When orthorhombic sodium germanate (Cmc2$_{1}$, no. 36) (biaxially strained by +2.25% in the (001) plane) is calculated with PBE, the m$_{e}$* is 0.43 mₑ.